{"formula": "monoclinic MgPd4Sb", "sg": "C2/m", "case": "neutral V_Mg, 36-atom simulation cell, with respect to the elemental phases", "xc": "BEEF-vdW", "remark": "doubtful: it includes the strain energy of another functional's geometry", "ΔEf [eV]": 1.59}
{"formula": "trigonal Ca3ZnAl3Sn2", "sg": "P31m", "case": "Sb_Sn, 1 in every 12 substituted", "xc": "r2SCAN+D3(BJ)-ATM", "density of states within about 0.4 eV of the Fermi energy [states/eV per atom]": 0.318}
{"formula": "Bi2Te3-type In2Te3", "case": "Se_In, 1 in every 14 substituted", "xc": "HSE12s", "density of states within about 0.4 eV of the Fermi energy [states/eV per atom]": 0.153}
{"formula": "monoclinic AuAg3", "sg": "C2/m", "xc": "PET-OMat-S (machine-learned potential)", "cell volume per atom [Å3/atom]": 17.8}
{"formula": "Mg3BN3", "sg": "P63/mmc", "xc": "PBE0", "calculated maximum bandgap in the neighbourhood of the Fermi energy [eV]": 3.306, "calculated occupied-unoccupied gap [eV]": 3.306}
{"formula": "(001) orthorhombic WRh3 surface", "sg": "Pmmn", "case": "14.2 Å thick film", "xc": "DFT (r2SCAN)", "surface formation energy [J m-2]": 2.61}
{"formula": "tetragonal AgCuHgSiS4", "sg": "I-4", "xc": "HSEsol", "calculated energy gap [eV]": 1.40}
{"formula": "rutile MgF2", "sg": "P42/mnm", "case": "Bi substituting for Mg, 1 in 8", "xc": "TASK", "cell spin magnetic moment [μ_B]": 0.996}
{"formula": "orthorhombic CdSn7O8", "sg": "Pmm2", "case": "two-dimensional crystal, 2L", "xc": "rVV10", "remark": "doubtful", "valence band maximum below the vacuum level [eV]": 4.83}
{"formula": "hexagonal LaRh6Si3Sb", "sg": "P-6m2", "case": "Al_Si, 1 in every 9 substituted", "xc": "DFT (PBEsol)", "substitution energy [eV]": 0.39}
{"formula": "orthorhombic MgZn6O7", "sg": "Imm2", "case": "neutral V_Zn (site 1 of 3), 28-atom supercell", "xc": "r2SCAN+D3(BJ)-ATM", "cell spin magnetic moment [μ_B]": 1.976, "maximum spin magnetic moment on a single atom [μ_B]": 0.391}
{"formula": "(11-20) rhombohedral Co5Pd3 surface", "sg": "R3m", "case": "5.2 Å thick film", "xc": "DFT (r2SCAN)", "mean nearest-neighbour distance [Å]": 2.403, "distance between the top and bottom atomic planes of the slab [Å]": 4.248, "shortest interatomic distance [Å]": 2.279}
{"formula": "stannite-type Cu2HgSnTe4", "case": "W_Hg, 1 in every 4 substituted", "xc": "DFT (LDA)", "remark": "doubtful", "cell spin magnetic moment [μ_B]": 0.406, "maximum spin magnetic moment on a single atom [μ_B]": 0.223}
{"formula": "monoclinic Ta5Fe", "sg": "C2/m", "xc": "DFT (PBEsol)", "vL (polycrystal) [km s⁻¹]": 4.461, "transverse wave speed cT in a polycrystalline solid [km s⁻¹]": 2.203, "Debye temperature ΘD from the average sound velocity [K]": 290.1}
{"formula": "tetragonal BaAgTeF", "sg": "P4/nmm", "xc": "DFT (r2SCAN)", "calculated maximum bandgap in the neighbourhood of the Fermi energy [eV]": 2.065, "calculated occupied-unoccupied gap [eV]": 2.065}
{"formula": "(110) tetragonal CrIr surface", "sg": "P4/mmm", "case": "9.3 Å thick film", "xc": "DFT (PBEsol)", "remark": "doubtful", "mean nearest-neighbour distance [Å]": 2.565, "distance between the top and bottom atomic planes of the slab [Å]": 7.496, "shortest interatomic distance [Å]": 2.538}
{"formula": "(100) orthorhombic ordered Mg0.5Cd0.5O surface", "sg": "Pmmn", "case": "9.4 Å thick film", "xc": "DFT (r2SCAN)", "electron affinity [eV]": 4.04}
{"formula": "rhombohedral KLi2As", "sg": "R-3m", "case": "S_As, 1 in every 16 substituted", "xc": "r2SCAN+D3(BJ)-ATM", "remark": "doubtful", "substitution energy [eV]": -0.57}
{"formula": "(001) tetragonal PtCu surface", "sg": "I41/amd", "case": "9.5 Å thick film", "xc": "TM", "remark": "doubtful: it includes the strain energy of another functional's geometry", "surface formation energy [J m-2]": 2.36}
{"formula": "rhombohedral Cd4SnS4Se", "sg": "R3m", "case": "neutral V_Cd (site 1 of 4), 30-atom simulation cell, with respect to the elemental phases", "xc": "PET-OMAD-S (machine-learned potential)", "ΔEf [eV]": 1.04}
{"formula": "monoclinic ZnIn2Se3S", "sg": "Cm", "xc": "PET-OMat-S (machine-learned potential)", "transverse wave speed cT in a polycrystalline solid [km s⁻¹]": 1.993, "Debye temperature ΘD from the average sound velocity [K]": 218.9}
{"formula": "orthorhombic ordered CdS0.5Se0.5", "sg": "Pmm2", "xc": "M06-SX", "calculated maximum bandgap in the neighbourhood of the Fermi energy [eV]": 1.746, "calculated occupied-unoccupied gap [eV]": 1.746}
{"formula": "orthorhombic Y3Pd3ZnCd2", "sg": "Amm2", "xc": "PET-MAD-S 1.6 (machine-learned potential)", "cell volume per atom [Å3/atom]": 20.9}
{"formula": "rhombohedral CdZn5S5Se", "sg": "R3", "case": "neutral O_i, 24-atom supercell", "xc": "Hartree-Fock", "calculated maximum bandgap in the neighbourhood of the Fermi energy [eV]": 9.777, "calculated occupied-unoccupied gap [eV]": 9.777}
{"formula": "cubic Nb3Cu", "sg": "Pm-3n", "xc": "PBEsol+DMFT", "largest screened d-shell local moment in the paramagnetic phase [μ_B]": 0.200, "max. instantaneous d moment [μ_B]": 1.754, "quasiparticle mass enhancement": 1.160}
{"formula": "(100) monoclinic ordered Mn2Ga0.5Al2.5 surface", "sg": "C2/m", "case": "11.8 Å thick film", "xc": "r2SCAN+rVV10", "magnetization M [μB/atom]": 1.28}
{"formula": "monoclinic Sc3As2Te", "sg": "C2/m", "xc": "hybrid DFT (HSE06)", "density of states within about 0.4 eV of the Fermi energy [states/eV per atom]": 0.285}
{"formula": "monoclinic Mg8RhAu3", "sg": "C2/m", "xc": "PET-MAD-S 1.6 (machine-learned potential)", "incompressibility [GPa]": 72}
{"formula": "(101) tetragonal ordered Zr2Ge0.5Si0.5 surface", "sg": "P4/mcc", "case": "8.3 Å thick film", "xc": "DFT (r2SCAN)", "work function φ [eV]": 3.34}
{"formula": "orthorhombic Ge2Te2S", "sg": "Cmc21", "xc": "MACE-MPA-0 (machine-learned potential)", "cell volume per atom [Å3/atom]": 26.5}
{"formula": "monoclinic WTlOBr4", "sg": "C2/m", "case": "neutral V_Br (site 2 of 2), 28-atom simulation cell, with respect to the elemental phases", "xc": "DFT (r2SCAN)", "remark": "doubtful: it includes the strain energy of another functional's geometry", "ΔEf [eV]": 2.26}
{"formula": "(0001) trigonal Rh2In3 surface", "sg": "P-3m1", "case": "16.4 Å thick film", "xc": "TASK", "density of states within about 0.2 eV of the Fermi energy [states/eV per atom]": 0.433}